Interstitial H in rock-salt PbSe in Fm-3m (with the pure elements as reservoirs) was studied in HSE06 (remark: not checked against measurements), where its formation energy with Fermi level in mid gap equals 0.99 eV, its most stable charge with Fermi level in mid gap equals 1 e, its formation energy with Fermi level at valence band top (charge +1) equals 0.64 eV and its formation energy with Fermi level at valence band top (charge -1) equals 1.97 eV.
Within r2SCAN with HSE06 band edges, a lanthanum atom occupying a niobium lattice site (LaNb) in B-Nb$_{2}$O$_{5}$ in #15 (chemical potentials referenced to the elemental phases) (remark: not converged with the cell's size; not checked against measurements) is found to have a formation energy with Fermi level in mid gap of 1.96 eV and a most stable charge with Fermi level in mid gap of -2 e.
Sn on S's site in Zn4SeS3 in P-43m (an ordered alloy, with the pure elements as reservoirs) was studied in r2SCAN with HSE06 band edges (remark: not checked against measurements), where its formation energy with Fermi level in mid gap equals 4.53 eV and its most stable charge with Fermi level in mid gap equals 0.00 e.
Within r2SCAN with HSE06 band edges, a beryllium atom occupying a magnesium lattice site (BeMg) in ordered Mg$_{0.5}$Zn$_{0.5}$O in #26 (ordered compound, μ$_{i}$ set to the pure elements) (remark: not checked against measurements) is found to have a formation energy with Fermi level in mid gap of 0.42 eV and a most stable charge with Fermi level in mid gap of 0.00 e.
Within HSE06, a gallium atom occupying a lithium lattice site (GaLi) in ferroelectric TaLiO$_{3}$ in #161 (chemical potentials referenced to the elemental phases) (remark: not checked against measurements) is found to have a formation energy with Fermi level in mid gap of 0.06 eV.
A boron atom occupying a tellurium lattice site (BTe) in α-Sb$_{2}$Te$_{3}$ (6c Wyckoff site, 3 Sb neighbors at an average of 3.00 Å, chemical potentials referenced to the elemental phases (Δμ$_{i}$ = 0)) was studied in HSE06 (remark: an unsure finite-size correction; not checked against measurements), where its formation energy with Fermi level in mid gap equals 2.47 eV, its most stable charge with Fermi level in mid gap equals -1 e and its formation energy with Fermi level at valence band top (charge -1) equals 2.70 eV.
Within rev-vdW-DF2 with HSE06 band edges, platinum in an interstitial position (Pt$_{i}$) in BiSbTe$_{3}$ in #10 (ordered compound, μ$_{i}$ set to the pure elements) (remark: an unsure finite-size correction; a lower state may be missing; not checked against measurements) is found to have a formation energy with Fermi level in mid gap of 0.65 eV and a most stable charge with Fermi level in mid gap of 0.00 e.
Within HSE06, a gallium atom occupying an antimony lattice site (GaSb) in orthorhombic Sb$_{2}$S$_{3}$ (4c Wyckoff site, 5 S neighbors at an average of 2.70 Å, chemical potentials referenced to the elemental phases (Δμ$_{i}$ = 0)) (remark: not checked against measurements) is found to have a formation energy with Fermi level in mid gap of -0.60 eV, a most stable charge with Fermi level in mid gap of 0.00 e and a formation energy with Fermi level at valence band top (charge 0) of -0.60 eV.
Within rev-vdW-DF2 with HSE06 band edges, Ag on B's site in zinc-blende BP in F-43m (with the pure elements as reservoirs) (remark: not converged with the cell's size; not checked against measurements) is found to have a formation energy with Fermi level in mid gap of 5.40 eV and a most stable charge with Fermi level in mid gap of 0.00 e.
A selenium atom occupying a fluorine lattice site (SeF) in rutile MgF$_{2}$ in #136 (chemical potentials referenced to the elemental phases) was studied in r2SCAN with HSE06 band edges (remark: not checked against measurements), where its formation energy with Fermi level in mid gap equals 8.22 eV and its most stable charge with Fermi level in mid gap equals 0.00 e.
A germanium atom occupying a selenium lattice site (GeSe) in orthorhombic Sb$_{2}$Se$_{3}$ in #62 (4c Wyckoff site, 3 Sb neighbors at an average of 2.87 Å, chemical potentials referenced to the elemental phases (Δμ$_{i}$ = 0)) was studied in HSE06 (remark: not checked against measurements), where its formation energy with Fermi level in mid gap equals 1.52 eV, its most stable charge with Fermi level in mid gap equals 0.00 e, its formation energy with Fermi level at valence band top (charge +4) equals -0.88 eV, its formation energy with Fermi level at valence band top (charge +2) equals 0.20 eV, its formation energy with Fermi level at valence band top (charge 0) equals 1.52 eV and its formation energy with Fermi level at valence band top (charge -2) equals 3.60 eV.
A palladium atom occupying a germanium lattice site (PdGe) in α-quartz GeO$_{2}$ in #152 (chemical potentials referenced to the elemental phases) was studied in r2SCAN with HSE06 band edges (remark: not checked against measurements), where its formation energy with Fermi level in mid gap equals 7.19 eV and its most stable charge with Fermi level in mid gap equals 0.00 e.
A magnesium atom occupying a bismuth lattice site (MgBi) in Aurivillius-phase Ta$_{2}$Bi$_{2}$SrO$_{9}$ in #36 (chemical potentials referenced to the elemental phases) was studied in r2SCAN with HSE06 band edges (remark: not checked against measurements), where its formation energy with Fermi level in mid gap equals -1.85 eV and its most stable charge with Fermi level in mid gap equals -1 e.
Within HSE06, a cadmium atom occupying a zinc lattice site (CdZn) in ordered Mg$_{0.25}$Zn$_{0.75}$Se in #215 (ordered compound, μ$_{i}$ set to the pure elements) (remark: not checked against measurements) is found to have a formation energy with Fermi level in mid gap of 0.34 eV, a most stable charge with Fermi level in mid gap of 0.00 e and a formation energy with Fermi level at valence band top (charge 0) of 0.34 eV.
Within r2SCAN with HSE06 band edges, an iridium atom occupying a gallium lattice site (IrGa) in ordered Ga$_{0.125}$Al$_{0.875}$N in #8 (ordered compound, μ$_{i}$ set to the pure elements) (remark: not checked against measurements) is found to have a formation energy with Fermi level in mid gap of 5.88 eV and a most stable charge with Fermi level in mid gap of 0.00 e.
Ru on Al's site in GaAl3P4 in P-43m (an ordered alloy, with the pure elements as reservoirs) was studied in r2SCAN with HSE06 band edges (remark: not checked against measurements), where its formation energy with Fermi level in mid gap equals 2.60 eV and its most stable charge with Fermi level in mid gap equals 1 e.
Within HSE06, an iodine atom occupying a selenium lattice site (ISe) in 2H-MoSe$_{2}$ (chemical potentials referenced to the elemental phases) (remark: not checked against measurements) is found to have a formation energy with Fermi level in mid gap of 1.81 eV, a most stable charge with Fermi level in mid gap of 1 e, a formation energy with Fermi level at valence band top (charge +1) of 1.11 eV and a formation energy with Fermi level at valence band top (charge -1) of 3.41 eV.
Within r2SCAN with HSE06 band edges, interstitial Pt in Cu2O in Pn-3m (with the pure elements as reservoirs) (remark: a lower state may be missing; not checked against measurements) is found to have a formation energy with Fermi level in mid gap of 2.46 eV and a most stable charge with Fermi level in mid gap of 0.00 e.
Within rev-vdW-DF2 with HSE06 band edges, Fe on Ga's site in Ga3AlP4 in P-43m (an ordered alloy, with the pure elements as reservoirs) (remark: not checked against measurements) is found to have a formation energy with Fermi level in mid gap of 1.69 eV and a most stable charge with Fermi level in mid gap of -1 e.
Within rev-vdW-DF2 with HSE06 band edges, a barium atom occupying a magnesium lattice site (BaMg) in ordered Mg$_{0.125}$Zn$_{0.875}$Se in #216 (ordered compound, μ$_{i}$ set to the pure elements) (remark: not converged with the cell's size; not checked against measurements) is found to have a formation energy with Fermi level in mid gap of 0.73 eV and a most stable charge with Fermi level in mid gap of 0.00 e.
Within r2SCAN with HSE06 band edges, Sr on Al's site in InAlP2 in P-4m2 (with the pure elements as reservoirs) (remark: not converged with the cell's size; not checked against measurements) is found to have a formation energy with Fermi level in mid gap of 0.91 eV and a most stable charge with Fermi level in mid gap of -1 e.
Within HSE06, nickel in an interstitial position (Ni$_{i}$) in C-type Sc$_{2}$O$_{3}$ (chemical potentials referenced to the elemental phases) (remark: a lower state may be missing; a hybrid suits this metal reservoir poorly; not checked against measurements) is found to have a formation energy with Fermi level in mid gap of 1.86 eV, a most stable charge with Fermi level in mid gap of 2 e, a formation energy with Fermi level at valence band top (charge +4) of -4.48 eV, a formation energy with Fermi level at valence band top (charge +3) of -4.25 eV, a formation energy with Fermi level at valence band top (charge +2) of -3.85 eV and a formation energy with Fermi level at valence band top (charge +1) of -0.62 eV.
Within r2SCAN+rVV10 with HSE06 band edges, argon in an interstitial position (Ar$_{i}$) in molybdite (MoO$_{3}$) (chemical potentials referenced to the elemental phases) (remark: a lower state may be missing; not converged with the cell's size; not checked against measurements) is found to have a formation energy with Fermi level in mid gap of 3.45 eV and a most stable charge with Fermi level in mid gap of 0.00 e.
Within r2SCAN+rVV10 with HSE06 band edges, Ni on Mg's site in Mg3CdTe4 in P-43m (an ordered alloy, with the pure elements as reservoirs) (remark: not checked against measurements) is found to have a formation energy with Fermi level in mid gap of 2.58 eV and a most stable charge with Fermi level in mid gap of 0.00 e.
Within rev-vdW-DF2 with HSE06 band edges, Sc on Li's site in ferroelectric LiNbO3 in R3c (with the pure elements as reservoirs) (remark: not checked against measurements) is found to have a formation energy with Fermi level in mid gap of -4.64 eV and a most stable charge with Fermi level in mid gap of 2 e.
A platinum atom occupying a barium lattice site (PtBa) in tetragonal TiBaO$_{3}$ (chemical potentials referenced to the elemental phases) was studied in HSE06 (remark: the perfect host is probably unstable at 0 K; a hybrid suits this metal reservoir poorly; not checked against measurements), where its formation energy with Fermi level in mid gap equals 7.05 eV, its most stable charge with Fermi level in mid gap equals 0.00 e, its formation energy with Fermi level at valence band top (charge +5) equals 2.29 eV, its formation energy with Fermi level at valence band top (charge +1) equals 5.74 eV and its formation energy with Fermi level at valence band top (charge 0) equals 7.05 eV.
A ruthenium atom occupying a gallium lattice site (RuGa) in ordered Ga$_{0.875}$Al$_{0.125}$As in #216 (atomically ordered alloy, substitution at the 4a Wyckoff site, 4 neighbouring As atoms, average site–As distance 2.46 Å, atoms exchanged with the pure elements) was studied in r2SCAN with HSE06 band edges (remark: not checked against measurements), where its formation energy with Fermi level in mid gap equals 2.25 eV and its most stable charge with Fermi level in mid gap equals 0.00 e.
Within r2SCAN+rVV10 with HSE06 band edges, Be on Cd's site in zinc-blende CdTe in F-43m (with the pure elements as reservoirs) (remark: not checked against measurements) is found to have a formation energy with Fermi level in mid gap of 0.44 eV and a most stable charge with Fermi level in mid gap of 0.00 e.
Within r2SCAN with HSE06 band edges, a gadolinium atom occupying a hafnium lattice site (GdHf) in zircon-type HfSiO$_{4}$ (chemical potentials referenced to the elemental phases) (remark: the guest's 4f shell is frozen; not checked against measurements) is found to have a formation energy with Fermi level in mid gap of 0.73 eV and a most stable charge with Fermi level in mid gap of -1 e.
Er at the In position in InSb (each chemical potential set to the energy per atom of the pure element) was studied in r2SCAN+rVV10 with HSE06 band edges (remark: an unsure finite-size correction; the guest's 4f shell is frozen; not checked against measurements), where its formation energy with Fermi level in mid gap equals -0.59 eV and its most stable charge with Fermi level in mid gap equals 0.00 e.
Within rev-vdW-DF2 with HSE06 band edges, sodium in an interstitial position (Na$_{i}$) in ordered AlSb$_{0.5}$As$_{0.5}$ in #115 (ordered compound, μ$_{i}$ set to the pure elements) (remark: a lower state may be missing; not checked against measurements) is found to have a formation energy with Fermi level in mid gap of 0.27 eV and a most stable charge with Fermi level in mid gap of 1 e.
Platinum in an interstitial position (Pt$_{i}$) in ceria (CeO$_{2}$) in #225 (chemical potentials referenced to the elemental phases) was studied in r2SCAN with HSE06 band edges (remark: a lower state may be missing; not checked against measurements), where its formation energy with Fermi level in mid gap equals 3.29 eV and its most stable charge with Fermi level in mid gap equals 2 e.